Simulation summary

Q: What does r2SCAN give for Al3 Ni2 Tb1 in P6/mmm?
A: The volume is 15.7 Å³ per atom.

Task: estimate the r²SCAN+U result for Cr2 Na1 O8 Rh1 in C2/m.
Answer: volume 13.2 Å³ per atom